Calculated properties

We ran DFT-r2SCAN on the Lu_Hf–V_O pair in monoclinic hafnium oxide in P21/c (on the O site with 3 Hf neighbours at a mean 2.08 Å, net spin 0 μB at charge +1 and 1 μB at charge 0, in a metastable form at charge 0) (remark: from an extrapolated curve; such barriers missed their lab check, and real ones can be far lower) and found that its classical electron capture barrier at charge +1 from the configuration coordinate diagram is 0.01 eV.